MACE-MPA-0+D3(BJ) (machine-learned potential) run on YScN2 (#115) finished: bulk modulus K = 125 GPa
PBEsol run on Ti2W3 (#69) finished: electronic DOS in a window of about ±0.2 eV centered on the Fermi energy = 1.134 states/eV per atom